DFT results

Q: What does r²SCAN+rVV10 give for TiP3N6 (P2_12_12)?
A: The maximum local magnetic moment is 0.67 μ_B, the saturation magnetisation μ_0M_s is 0.00 T and the E(lowest non-FM order) − E(FM) is -2 meV per magnetic atom.

Task: estimate the hybrid DFT (HSE06) result for Al6Fe4MnCd4S20 (R-3m).
Answer: calculated bandgap energy 1.09 eV

Q: What does r²SCAN+rVV10 give for Al7Te10 (R32)?
A: The G-modulus is 17 GPa and the tensile modulus is 41 GPa.

Task: estimate the r²SCAN+U result for VO (C2/m).
Answer: magnetic moment 0.00 μB per atom

Task: estimate the DFT (r2SCAN) result for GaInZn3N4 (P6_3cm).
Answer: mean atomic volume 12.4 Å3/atom

Q: What does r²SCAN+rVV10 give for PtMnMgCuSe4 (P3m1)?
A: The energy relative to the most stable decomposition products is 35 meV atom⁻¹ and the E_coh is 4.03 eV/atom.

Q: What does a fit to the RPA's screening (on r²SCAN's bands) give for MgGeO3 (C2/m)?
A: The inverse screening length μ is 1.44 Å⁻¹.

Task: estimate the r²SCAN+rVV10 result for Ge3Se4 (P-1).
Answer: magnetic moment 0.00 μB per atom